MgF2 (110), ligand transfer F* + HCOOH → HCOO* + HF, which hands HCOO to a top Mg atom (originally bonded to 5 F), periodic surface cell, 1.58 nm² in area / r²SCAN+rVV10 / Bader charge of the reacting Mg atom at the transition state: 1.79 e / Bader charge of the reacting F atom at the transition state: -0.88 e / Bader charge of the reacting H atom at the transition state: 0.68 e